Simulation summary

Nb3Ta3PtAl [R3], +2.25% biaxial strain in the (0001) plane / r2SCAN / strain component in the direction normal to (0001) -2.200 %
ordered In1.5Al0.5O3 [R3], -1.6% biaxial strain in the (0001) plane / PBE / strain component in the direction normal to (0001) 1.414 %
ordered MoS0.5Te1.5 [P3m1], +1% biaxial strain in the (0001) plane / rev-vdW-DF2 / strain component in the direction normal to (0001) -0.498 %
Hg3 S1 Se1 Te1 [P3m1], +0.8% biaxial strain in the (0001) plane / PBE / strain component in the direction normal to (0001) -0.605 %
Co8 Ir1 Rh1 [P3m1], -1.5% biaxial strain in the (0001) plane / PBE / strain component in the direction normal to (0001) 0.886 %
Sn2S3Se [P3m1], -2.4% biaxial strain in the (0001) plane / PBE+D3(BJ) / strain component in the direction normal to (0001) 1.798 %
Cl4 Cs6 O1 [R-3c], -1% biaxial strain in the (0001) plane / PBE / strain component in the direction normal to (0001) 0.566 %
C2 Ta1 Ti1 [R-3m], +1% biaxial strain in the (0001) plane / PBEsol / strain component in the direction normal to (0001) -0.634 %
In3 O6 Sc1 [R3], -2.25% biaxial strain in the (0001) plane / PBEsol / strain component in the direction normal to (0001) 2.463 %
ordered Na0.5Li0.5S [P6_3/mmc], +1.5% biaxial strain in the (0001) plane / PBEsol / strain component in the direction normal to (0001) -0.735 %
HfZrSe4 [P-3m1], +0.75% biaxial strain in the (0001) plane / PBE+D3(BJ) / strain component in the direction normal to (0001) -0.300 %
Fe2CoMn [R3m], -0.5% biaxial strain in the (0001) plane / PBE (remark: doubtful) / strain component in the direction normal to (0001) 0.105 %